Relaxed structures from a DFT study of Zn on Hf's site near the interface of amorphous HfO2 on amorphous InGaZn4O7

They can include metastable forms and reference structures, such as a clean host or a free molecule. Learned potentials proposed many of the starting structures, and made any amorphous part.

A periodic cell (Ga11Hf39In11O157Zn45, charge +3, net moment 1 μB), relaxed in r2SCAN:
263
Lattice="11 0 0 0 11 0 0 0 26.5684" pbc="T T T"
O 10.923 7.146 0.59
O 2.881 6.449 0.679
In 1.378 2.58 0.855
O 6.572 8.907 0.873
O 9.629 9.492 0.939
Zn 0.035 10.838 1
Zn 7.3 7.113 1.147
Zn 2.777 8.352 1.146
O 1.875 10.048 1.087
O 6.101 5.567 1.235
O 5.159 0.006 1.43
Zn 5.846 1.815 1.492
O 1.209 4.518 1.5
In 7.878 10.473 1.608
Zn 4.321 5.997 1.899
Zn 3.276 0.096 2.024
O 10.765 1.581 2.011
Zn 10.126 7.921 2.233
O 7.699 1.442 2.288
O 2.555 1.861 2.459
O 5.264 3.32 2.51
Zn 5.401 9.233 2.535
O 8.787 4.129 2.674
Zn 6.825 4.393 2.689
O 4.151 7.843 2.727
Ga 9.203 2.364 2.769
O 8.353 7.271 2.791
Zn 1.419 5.223 3.24
O 3.402 5.47 3.633
O 6.982 9.954 3.556
Zn 0.907 1.865 3.7
In 3.641 3.242 3.745
O 0.036 6.521 3.681
O 10.228 9.175 3.934
O 3.954 10.552 3.886
In 8.959 5.713 4.132
Zn 5.726 0.265 4.38
O 1.64 3.544 4.439
Ga 3.654 7.171 4.44
O 9.881 1.879 4.499
Zn 8.158 8.716 4.492
O 6.971 4.908 4.594
O 2.158 8.363 4.599
Zn 10.105 10.948 4.708
Ga 0.37 7.951 4.806
O 4.96 2.085 5.005
O 1.248 0.328 5.064
Ga 2.718 10.067 5.122
Zn 6.294 3.39 5.501
O 5.002 7.452 5.645
O 8.183 7.2 5.683
Zn 0.93 4.664 5.939
O 9.935 4.949 5.868
Zn 9.484 3.053 6.102
Zn 6.432 6.172 6.081
O 8.834 10.405 6.081
O 2.183 6.021 6.449
O 5.969 10.879 6.356
Ga 1.141 1.361 6.628
O 10.992 7.936 6.595
O 7.692 2.44 6.73
Zn 4.619 1.318 6.763
Zn 5.314 9.012 6.758
O 3.338 9.646 6.831
Ga 7.64 0.526 6.923
O 0.36 2.973 6.941
O 5.302 4.544 6.898
In 9.389 6.561 7.333
O 2.802 1.214 7.416
Zn 10.111 9.57 7.35
Zn 3.627 5.27 7.48
O 0.11 0.251 7.697
Zn 1.81 7.518 7.668
O 7.578 5.539 8.021
In 6.544 3.674 8.435
O 6.303 8.359 8.372
Ga 2.632 10.466 8.418
O 5.197 2.034 8.509
O 7.683 0.278 8.736
Zn 0.605 3.896 8.717
O 10.674 5.606 8.735
O 9.361 8.402 8.771
O 1.484 9.05 8.847
O 3.479 6.893 8.885
O 2.561 4.139 8.956
Zn 3.284 2.354 9.204
Ga 0.205 0.925 9.418
Zn 4.585 8.374 9.454
Zn 5.745 0.537 9.58
In 6.681 6.488 9.644
O 4.172 10.272 9.578
O 2.006 0.759 9.822
O 10.637 2.591 9.812
In 7.69 9.358 9.814
O 5.329 4.895 10.087
In 10.927 8.936 10.281
Zn 8.271 1.354 10.42
O 7.345 3.107 10.424
O 10.096 10.873 10.391
In 3.281 5.523 10.465
Ga 10.257 5.921 10.472
O 8.402 6.129 10.895
O 5.99 8.047 10.906
O 4.029 2.084 11.081
O 0.509 7.12 11.104
O 6.886 10.998 11.081
Zn 5.561 3.337 11.381
O 8.925 8.888 11.535
In 3.279 10.982 11.461
Zn 8.404 4.26 11.619
O 10.407 4.544 11.718
Zn 10.757 2.615 11.765
O 1.581 9.793 11.955
O 2.277 4.631 12.122
O 3.7 6.904 12.171
Zn 2.024 7.941 12.199
O 9.089 1.58 12.304
Zn 2.688 2.724 12.332
Zn 9.461 10.623 12.27
Zn 8.297 7.381 12.537
Ga 5.142 7.995 12.634
O 4.69 9.848 12.66
Zn 6.444 10.787 12.928
O 1.028 1.802 12.966
Zn 0.545 5.457 13.066
O 5.155 4.023 13.198
O 6.555 7.065 13.449
O 3.671 0.905 13.514
O 8.188 4.099 13.562
Zn 3.527 5.177 13.584
Zn 1.078 10.82 13.702
O 6.552 1.617 13.775
O 1.362 7.126 13.833
Ga 8.294 2.266 13.864
O 9.559 6.63 13.851
Zn 6.508 5.122 13.954
O 10.219 9.985 13.954
O 3.001 3.046 14.339
Zn 10.691 8.111 14.338
O 7.154 9.618 14.333
O 10.959 4.226 14.622
Hf 4.888 2.284 14.73
O 4.536 8.204 14.731
Zn 4.139 10.236 14.695
O 2.238 9.733 14.909
Hf 1.135 2.634 14.974
O 9.35 1.533 15.189
Hf 9.297 5.214 15.291
O 3.12 5.728 15.417
Hf 2.594 7.708 15.425
Hf 8.736 10.325 15.401
O 0.972 0.825 15.646
O 7.3 5.894 15.622
Hf 6.563 7.844 15.554
O 4.789 0.676 16.011
O 5.152 3.768 16.06
O 8.581 8.349 16.095
O 8.212 3.733 16.227
O 0.614 8.118 16.159
O 7.513 0.505 16.502
O 1.905 3.29 16.769
O 10.182 10.13 16.877
Hf 1.35 10.246 16.9
O 5.404 6.573 17.018
O 5.918 9.101 17.033
Hf 3.429 4.647 17.137
O 9.874 5.937 17.079
Hf 8.739 2.055 17.216
O 2.932 8.762 17.183
Hf 6.651 4.742 17.387
Hf 10.192 7.899 17.568
Hf 5.868 0.069 17.68
O 2.052 0.643 18.118
O 10.281 3.358 18.12
O 10.265 0.91 18.203
Hf 4.487 7.917 18.217
O 2.974 6.235 18.284
O 7.311 2.915 18.358
Hf 1.053 2.282 18.494
O 4.945 4.298 18.508
O 0.457 9.264 18.702
O 7.761 5.854 18.751
O 8.786 8.613 18.891
O 7.574 0.315 18.953
O 4.752 9.887 18.993
O 5.16 1.512 19.218
O 2.392 3.799 19.185
Hf 9.641 5.057 19.198
O 0.219 6.676 19.194
Hf 9.377 10.526 19.597
O 5.652 7.354 19.82
Hf 4.26 3.267 20.111
Hf 1.869 5.665 20.08
Hf 7.697 7.568 20.22
Hf 7.276 2.016 20.311
O 8.691 3.665 20.431
O 0.722 1.986 20.488
O 2.818 7.579 20.534
Hf 1.189 8.843 20.476
Hf 4.442 0.008 20.587
O 9.075 1.166 20.743
O 0.029 4.617 20.718
O 2.487 10.337 20.706
O 9.042 6.353 20.963
O 5.976 3.471 21.122
O 10.925 10.374 21.075
O 3.421 1.703 21.218
O 3.632 5.03 21.169
O 8.406 9.488 21.234
O 6.267 0.519 21.411
Hf 10.111 2.755 21.552
Hf 4.715 7.41 21.683
Hf 1.648 0.78 21.9
O 4.823 9.437 21.878
O 6.789 7.879 22.087
O 0.051 7.964 22.07
O 1.432 5.934 22.286
Hf 10.277 5.92 22.51
Hf 6.784 9.96 22.585
O 7.901 2.509 22.685
O 10.891 1.22 22.946
O 5.736 5.905 22.869
Hf 10.068 9.805 22.916
O 1.841 3.243 22.96
Hf 6.606 4.028 23.008
Hf 3.021 4.734 23.146
O 1.505 9.727 23.125
O 10.378 3.959 23.198
O 3.567 7.266 23.291
O 8.302 5.42 23.52
O 8.406 10.856 23.5
O 4.681 3.484 23.634
Hf 1.622 7.662 23.581
O 8.949 8.188 23.728
O 2.386 0.975 23.845
Hf 7.168 7.111 24.093
O 5.789 0.678 24.236
O 6.282 8.976 24.403
Hf 0.622 2.509 24.49
O 10.972 6.71 24.531
Hf 7.803 1.413 24.618
Hf 4.057 1.888 24.801
O 2.4 5.689 24.795
Zn 9.181 4.098 24.884
O 10.735 9.724 24.889
O 7.213 3.491 25.023
O 9.568 2.156 25.102
O 5.635 6.013 25.166
Hf 1.844 10.421 25.167
Zn 3.898 6.968 25.448
O 2.167 8.411 25.389
O 2.476 2.914 25.638
O 3.735 0.028 25.726
Hf 9.843 8.1 25.7
O 0.035 4.091 25.752
O 8.135 7.066 25.936
Hf 5.613 10.21 25.932
O 0.78 0.967 26.045
O 7.389 0.268 26.26
Zn 5.924 4.375 26.267
O 5.21 2.588 26.369
Hf 1.111 5.703 26.417
O 4.466 8.55 26.512

A periodic cell (Ga11Hf39In11O157Zn45), relaxed in r2SCAN:
263
Lattice="11 0 0 0 11 0 0 0 26.5684" pbc="T T T"
O 4.841 8.627 0.321
O 0.116 7.351 0.605
O 6.301 8.701 0.688
O 2.874 6.624 0.781
In 1.387 2.593 0.867
Zn 2.086 8.334 0.885
O 9.483 9.543 0.915
Zn 10.874 10.933 0.864
Zn 7.276 6.958 1.129
O 1.731 10.142 1.09
O 6.054 5.492 1.343
Zn 5.836 1.903 1.46
O 1.24 4.549 1.475
O 5.293 10.995 1.457
In 7.734 10.55 1.603
Zn 3.31 0.1 1.847
O 10.765 1.618 1.997
Zn 4.331 6.158 2
Zn 10.092 7.997 2.207
O 7.723 1.51 2.262
O 2.585 1.83 2.428
O 8.828 4.167 2.681
O 8.355 7.29 2.743
Zn 5.223 9.264 2.651
Ga 9.222 2.401 2.774
O 5.385 3.189 2.774
Zn 6.835 4.41 2.75
Zn 1.422 5.219 3.227
O 4.66 7.612 3.225
O 6.987 9.965 3.519
Zn 0.926 1.8 3.671
O 3.359 5.403 3.667
O 0.041 6.52 3.657
In 3.631 3.207 3.762
O 3.956 10.534 3.797
O 10.268 9.175 3.906
In 8.985 5.738 4.127
Zn 5.723 0.297 4.363
O 1.614 3.49 4.412
O 9.887 1.862 4.495
Zn 8.155 8.727 4.469
O 2.215 8.317 4.562
O 7.056 4.863 4.679
Ga 3.666 6.989 4.69
Zn 10.11 10.938 4.697
Ga 0.414 7.945 4.769
O 1.278 0.301 5.054
O 4.897 2.002 5.082
Ga 2.751 10.031 5.068
Zn 6.255 3.326 5.451
O 8.224 7.215 5.657
Zn 0.979 4.648 5.914
O 9.983 4.953 5.86
O 4.904 7.225 6.049
Zn 9.496 3.059 6.09
Zn 6.504 6.106 6.15
O 8.863 10.356 6.069
O 2.272 6.035 6.346
O 6.012 10.8 6.323
Ga 1.157 1.346 6.619
O 0.045 7.917 6.561
O 7.718 2.389 6.711
Zn 4.633 1.204 6.811
Zn 5.342 8.961 6.793
O 3.379 9.675 6.79
Ga 7.668 0.477 6.921
O 0.391 2.971 6.918
O 5.308 4.421 6.898
In 9.428 6.562 7.32
O 2.797 1.196 7.441
Zn 10.174 9.552 7.355
Zn 3.727 5.34 7.474
Zn 1.844 7.506 7.647
O 0.079 0.279 7.682
O 7.597 5.512 7.964
In 6.564 3.605 8.409
O 6.358 8.337 8.382
Ga 2.662 10.45 8.427
O 5.229 1.955 8.514
O 7.704 0.24 8.734
Zn 0.637 3.872 8.706
O 10.697 5.579 8.716
O 9.411 8.371 8.748
O 1.465 9.062 8.779
O 2.587 4.13 8.903
O 3.461 6.882 8.887
Zn 3.303 2.343 9.201
Ga 0.231 0.907 9.422
Zn 4.629 8.326 9.478
Zn 5.749 0.501 9.64
In 6.729 6.429 9.626
O 4.187 10.221 9.572
O 2.024 0.72 9.837
O 10.674 2.579 9.806
In 7.725 9.319 9.805
O 5.342 4.859 10.026
In 10.976 8.932 10.309
Zn 8.28 1.332 10.42
O 7.377 3.096 10.397
O 10.101 10.856 10.373
In 3.283 5.469 10.458
Ga 10.29 5.901 10.461
O 8.438 6.097 10.877
O 6.045 7.958 10.88
O 4.069 2.07 11.029
O 0.565 7.089 11.05
O 6.922 10.958 11.098
Zn 5.58 3.321 11.356
O 8.956 8.838 11.503
In 3.323 10.955 11.516
Zn 8.423 4.242 11.639
O 10.426 4.533 11.715
Zn 10.785 2.606 11.766
O 1.582 9.751 11.909
O 2.282 4.559 12.086
O 3.72 6.844 12.123
Zn 2.076 7.918 12.184
Zn 9.42 10.603 12.247
O 9.097 1.578 12.293
Zn 2.759 2.637 12.404
Zn 8.305 7.364 12.557
Ga 5.169 7.919 12.603
O 4.713 9.713 12.571
Zn 6.383 10.752 12.948
O 1.029 1.793 12.969
Zn 0.574 5.421 13.073
O 5.16 3.983 13.156
O 3.736 0.917 13.45
O 6.559 6.998 13.438
O 8.191 4.081 13.565
Zn 3.508 5.11 13.586
Zn 1.052 10.837 13.691
O 6.563 1.589 13.781
O 1.394 7.093 13.788
Ga 8.295 2.249 13.874
O 9.564 6.642 13.879
O 10.217 9.952 13.881
Zn 6.49 5.056 13.995
Zn 10.757 8.102 14.341
O 7.179 9.569 14.288
O 2.971 3.181 14.403
O 10.948 4.247 14.633
Zn 4.083 10.245 14.599
Hf 4.829 2.214 14.672
O 4.534 8.199 14.721
O 2.193 9.693 14.866
Hf 1.15 2.667 14.981
O 9.35 1.513 15.194
Hf 9.298 5.237 15.343
O 3.147 5.734 15.403
Hf 2.595 7.687 15.43
Hf 8.76 10.3 15.383
O 1.016 0.831 15.601
O 7.283 5.876 15.625
Hf 6.518 7.829 15.553
O 4.776 0.677 16.025
O 5.156 3.754 16.023
O 8.487 8.327 16.123
O 8.227 3.739 16.24
O 0.668 7.926 16.169
O 7.542 0.459 16.526
O 10.274 9.979 16.636
O 1.855 3.282 16.805
Hf 1.336 10.263 16.872
O 5.393 6.572 17.024
O 5.882 9.098 17.026
Hf 3.419 4.595 17.077
O 9.844 6.009 17.119
Hf 8.75 2.04 17.241
O 2.918 8.783 17.179
Hf 6.628 4.716 17.383
Hf 10.13 8.016 17.483
Hf 5.862 0.061 17.669
O 1.98 0.67 18.103
O 10.286 3.496 18.073
O 2.956 6.193 18.221
Hf 4.45 7.915 18.217
O 10.203 1.019 18.292
O 7.279 2.888 18.346
Hf 0.948 2.287 18.521
O 4.91 4.264 18.488
O 0.359 9.39 18.684
O 7.73 5.838 18.757
O 8.772 8.677 18.906
O 7.554 0.32 18.983
O 4.732 9.888 18.982
O 5.123 1.497 19.219
O 2.35 3.784 19.213
Hf 9.624 5.097 19.176
O 0.293 6.838 19.303
Hf 9.411 10.604 19.586
O 5.691 7.406 19.784
Hf 1.894 5.676 20.033
Hf 4.214 3.241 20.098
Hf 7.706 7.622 20.236
Hf 7.247 2.01 20.315
O 8.681 3.661 20.387
O 2.855 7.602 20.4
Hf 1.119 8.764 20.398
O 0.689 2 20.537
Hf 4.405 10.983 20.582
O 0.007 4.663 20.719
O 2.449 10.284 20.679
O 9.03 1.147 20.834
O 9.059 6.395 20.933
O 5.922 3.421 21.126
O 3.612 5.053 21.132
O 10.932 10.364 21.086
O 3.371 1.676 21.212
O 8.428 9.502 21.278
O 6.233 0.521 21.419
Hf 10.06 2.764 21.559
Hf 4.734 7.399 21.621
Hf 1.627 0.732 21.885
O 4.819 9.441 21.874
O 6.789 7.918 22.114
O 0.02 8.027 22.135
O 1.419 6.025 22.283
Hf 10.297 5.934 22.45
O 5.718 5.886 22.644
Hf 6.782 9.972 22.579
O 7.902 2.562 22.666
Hf 10.023 9.881 22.921
O 10.899 1.237 22.964
Hf 6.582 4.11 22.979
O 1.87 3.42 23.057
Hf 3.094 4.891 23.149
O 10.343 3.994 23.186
O 3.516 7.24 23.177
O 1.542 9.787 23.15
O 8.283 5.543 23.476
O 8.362 10.93 23.507
Hf 1.63 7.726 23.601
O 4.666 3.586 23.676
O 2.4 1.055 23.841
O 8.885 8.327 23.831
Hf 7.058 7.102 24.139
O 5.703 0.789 24.282
O 6.197 9.039 24.406
Hf 0.584 2.612 24.469
Hf 7.808 1.552 24.582
O 10.997 6.785 24.588
Hf 4.026 2.045 24.875
Zn 9.123 4.21 24.894
O 2.437 5.808 24.86
O 10.789 9.756 24.915
O 7.167 3.593 24.965
O 9.549 2.188 25.091
Hf 1.844 10.534 25.121
O 5.627 6.196 25.261
O 2.402 8.538 25.368
Zn 3.972 7.088 25.619
O 2.381 3.036 25.658
O 10.951 4.202 25.746
Hf 9.809 8.149 25.673
Hf 5.586 10.356 25.844
O 3.679 0.151 25.869
O 0.756 1.046 26.022
O 8.184 7.026 25.976
O 7.355 0.294 26.235
Zn 5.85 4.479 26.209
Hf 1.107 5.706 26.375
O 5.061 2.698 26.451

A periodic cell (Ga11Hf39In11O157Zn45), relaxed in r2SCAN:
263
Lattice="11 0 0 0 11 0 0 0 26.5684" pbc="T T T"
O 0.012 7.185 0.581
O 2.884 6.406 0.793
O 6.435 8.881 0.81
O 9.611 9.495 0.836
In 1.373 2.526 0.873
Zn 0.102 10.76 1.025
Zn 7.256 7.107 1.086
O 6.14 5.531 1.359
Zn 2.673 8.247 1.423
O 5.088 10.957 1.442
Zn 5.827 1.779 1.453
O 1.157 4.466 1.518
O 1.8 9.914 1.515
In 7.816 10.415 1.515
O 10.784 1.52 2.029
Zn 4.381 5.955 2
Zn 3.253 0.05 2.12
Zn 10.134 7.928 2.179
O 7.717 1.367 2.289
O 2.558 1.839 2.488
Zn 5.378 9.188 2.535
O 5.334 3.22 2.618
O 8.834 4.069 2.688
Zn 6.87 4.333 2.722
O 8.381 7.257 2.745
Ga 9.213 2.295 2.764
O 4.145 7.789 2.819
Zn 1.443 5.174 3.235
O 6.979 9.906 3.521
Zn 0.914 1.833 3.717
O 3.416 5.402 3.668
O 0.07 6.502 3.661
In 3.671 3.182 3.769
O 10.223 9.161 3.896
O 3.988 10.539 3.967
In 9.005 5.692 4.101
Zn 5.776 0.24 4.379
Zn 8.163 8.66 4.412
O 9.902 1.853 4.511
O 1.666 3.506 4.46
O 7.056 4.871 4.634
Ga 3.592 7.059 4.582
O 2.157 8.348 4.592
Zn 10.108 10.92 4.71
Ga 0.365 7.95 4.772
O 4.99 2.038 5.048
O 1.255 0.292 5.089
Ga 2.727 10.033 5.153
Zn 6.32 3.354 5.483
O 8.243 7.189 5.649
O 5.029 7.395 5.676
Zn 1.003 4.683 5.93
O 10.007 4.952 5.854
Zn 9.527 3.059 6.095
Zn 6.493 6.142 6.091
O 8.869 10.386 6.101
O 2.323 6.082 6.307
O 6.004 10.836 6.362
Ga 1.16 1.347 6.641
O 0.048 7.935 6.575
O 7.737 2.418 6.732
Zn 5.346 8.979 6.748
Zn 4.657 1.271 6.783
Ga 7.674 0.501 6.941
O 0.418 2.984 6.93
O 5.325 4.507 6.88
O 3.308 9.53 6.868
In 9.436 6.569 7.317
O 2.829 1.146 7.407
Zn 10.166 9.566 7.373
Zn 3.678 5.286 7.479
Zn 1.94 7.628 7.573
O 0.087 0.29 7.711
O 7.608 5.528 7.967
O 6.334 8.34 8.345
In 6.569 3.652 8.416
O 5.225 2.01 8.501
Ga 2.658 10.457 8.461
Zn 0.626 3.884 8.717
O 10.675 5.574 8.725
O 7.693 0.267 8.752
O 3.486 6.897 8.848
O 9.387 8.385 8.758
O 1.456 9.08 8.828
O 2.59 4.14 8.887
Zn 3.306 2.354 9.208
Ga 0.233 0.923 9.446
Zn 4.628 8.355 9.457
Zn 5.742 0.551 9.64
In 6.732 6.458 9.613
O 4.194 10.251 9.588
O 2.036 0.766 9.835
O 10.668 2.595 9.817
In 7.7 9.342 9.81
O 5.343 4.887 10.022
In 10.948 8.939 10.317
Zn 8.274 1.355 10.436
O 7.373 3.121 10.403
In 3.287 5.507 10.444
O 10.1 10.875 10.391
Ga 10.278 5.915 10.465
O 8.428 6.119 10.884
O 6.052 7.996 10.861
O 4.083 2.091 11.031
O 0.545 7.104 11.073
O 6.907 10.988 11.103
Zn 5.582 3.353 11.361
O 8.939 8.863 11.508
In 3.33 10.978 11.529
Zn 8.413 4.267 11.649
O 10.417 4.553 11.724
Zn 10.773 2.63 11.776
O 1.586 9.786 11.918
O 2.288 4.587 12.067
O 3.719 6.884 12.097
Zn 2.071 7.95 12.186
O 9.09 1.6 12.304
Zn 9.414 10.624 12.256
Zn 2.759 2.665 12.395
Zn 8.305 7.384 12.563
Ga 5.173 7.944 12.59
O 4.718 9.734 12.581
O 1.032 1.818 12.959
Zn 6.384 10.778 12.955
Zn 0.564 5.455 13.071
O 5.155 4.011 13.156
O 6.553 7.019 13.431
O 3.732 0.937 13.453
O 8.184 4.105 13.574
Zn 3.499 5.132 13.579
Zn 1.056 10.853 13.69
O 6.559 1.615 13.787
O 1.402 7.115 13.791
Ga 8.291 2.274 13.887
O 9.566 6.663 13.884
O 10.218 9.97 13.884
Zn 6.482 5.078 14.005
Zn 10.761 8.121 14.346
O 7.181 9.59 14.287
O 2.965 3.204 14.394
O 10.943 4.27 14.63
Zn 4.084 10.262 14.606
Hf 4.822 2.236 14.672
O 4.531 8.215 14.726
O 2.196 9.707 14.873
Hf 1.141 2.684 14.969
O 9.353 1.539 15.199
Hf 9.296 5.258 15.351
O 3.151 5.753 15.396
Hf 2.598 7.705 15.444
Hf 8.76 10.325 15.382
O 1.014 0.846 15.585
O 7.281 5.901 15.628
Hf 6.513 7.852 15.552
O 4.771 0.698 16.024
O 5.154 3.773 16.021
O 8.485 8.352 16.126
O 8.221 3.759 16.245
O 0.665 7.945 16.172
O 7.538 0.486 16.518
O 10.269 10.003 16.637
O 1.844 3.307 16.791
Hf 1.334 10.284 16.869
O 5.394 6.594 17.032
O 5.88 9.121 17.019
Hf 3.417 4.61 17.068
O 9.84 6.032 17.127
O 2.918 8.805 17.191
Hf 8.739 2.063 17.253
Hf 6.63 4.743 17.394
Hf 10.122 8.04 17.483
Hf 5.865 0.082 17.663
O 1.977 0.706 18.078
O 10.278 3.523 18.081
O 2.949 6.21 18.206
Hf 4.451 7.931 18.228
O 10.203 1.043 18.289
O 7.281 2.92 18.363
Hf 0.945 2.318 18.506
O 4.906 4.285 18.483
O 0.353 9.411 18.676
O 7.728 5.854 18.769
O 8.768 8.699 18.917
O 7.566 0.352 18.974
O 4.761 9.9 18.983
O 5.129 1.514 19.211
O 2.349 3.801 19.201
Hf 9.617 5.12 19.192
O 0.305 6.863 19.308
Hf 9.415 10.625 19.572
O 5.696 7.43 19.796
Hf 1.898 5.692 20.021
Hf 4.221 3.257 20.09
Hf 7.247 2.024 20.336
Hf 7.703 7.66 20.264
O 8.685 3.677 20.406
O 2.881 7.618 20.38
Hf 1.138 8.773 20.381
O 0.681 2.018 20.523
Hf 4.407 0.001 20.567
O 2.445 10.319 20.562
O 0.01 4.684 20.73
O 9.036 1.15 20.843
O 9.064 6.431 20.944
O 5.92 3.441 21.127
O 3.607 5.06 21.12
O 10.94 10.364 21.073
O 3.365 1.692 21.191
O 8.427 9.528 21.301
O 6.229 0.533 21.416
Hf 10.059 2.766 21.564
Hf 4.731 7.432 21.632
Hf 1.624 0.722 21.822
O 4.779 9.476 21.894
O 0.044 8.049 22.131
O 6.769 7.976 22.13
O 1.435 6.075 22.264
Hf 10.299 5.938 22.464
O 5.728 5.901 22.609
O 7.872 2.546 22.664
Hf 6.701 10.023 22.661
Hf 9.948 9.853 22.852
O 10.915 1.208 22.954
Hf 6.592 4.12 22.992
O 1.78 9.767 23.044
O 1.845 3.494 23.065
Hf 3.111 4.911 23.128
O 10.342 3.982 23.191
O 3.518 7.242 23.196
O 8.291 5.521 23.449
Hf 1.623 7.729 23.585
O 8.355 10.898 23.559
O 4.67 3.587 23.668
O 2.374 1.155 23.769
O 8.902 8.282 23.798
Hf 7.094 7.1 24.119
O 5.703 0.665 24.239
Hf 0.606 2.604 24.452
O 0.006 6.725 24.543
O 6.205 8.987 24.458
Hf 7.799 1.524 24.631
O 2.417 5.831 24.848
O 10.976 9.556 24.75
Hf 4.065 2.028 24.87
Zn 9.153 4.172 24.893
O 7.225 3.565 24.975
Hf 1.853 10.612 24.961
O 9.574 2.126 25.069
O 5.745 6.038 25.236
O 2.472 8.671 25.47
O 2.401 2.985 25.68
Zn 4.04 6.652 25.651
Hf 9.852 8.091 25.661
O 3.642 0.155 25.77
O 10.972 4.143 25.751
O 8.195 7.024 25.94
Hf 5.495 10.246 25.906
O 0.78 0.936 26.057
O 3.832 8.567 26.053
O 7.245 0.332 26.258
Zn 5.989 4.398 26.289
O 5.14 2.644 26.41
Hf 1.103 5.661 26.433
